Computed values

Q: What does rVV10 give for C<sub>10</sub>H<sub>8</sub>Br<sub>2</sub>F<sub>2</sub>N<sub>2</sub>Pd (P-1, no. 2) (at 1 GPa) (remark: doubtful)?
A: The harmonic mean of the directional hole effective masses is 2.455 mₑ.